Calculated properties

Q: What does a dielectric-dependent hybrid with spin–orbit coupling give for the β-(Al$_x$Ga$_{1-x}$)$_2$O$_3$ (x = 0.125)/β-Al$_{0.75}$In$_{0.5}$Ga$_{0.75}$O$_3$ interface, strained to β-Al$_{0.25}$Ga$_{1.75}$O$_3$ (001)?
A: The barrier height for electrons going from β-Al$_{0.25}$Ga$_{1.75}$O$_3$ to β-Al$_{0.75}$In$_{0.5}$Ga$_{0.75}$O$_3$ is -0.162 eV, the theoretical E$_g$(β-Al$_{0.25}$Ga$_{1.75}$O$_3$) is 5.30 eV and the theoretical E$_g$(β-Al$_{0.75}$In$_{0.5}$Ga$_{0.75}$O$_3$) is 4.99 eV.